First-principles data

crystal & symmetry & system & functional & total energy with respect to the Pmm2 configuration with 54% unlike-atom pairs [meV atom⁻¹] \\
\hline
Mg3Zn5Te8 & Pmm2 & Pmm2 order with 25% unlike pairs & PBEsol & -4.781 \\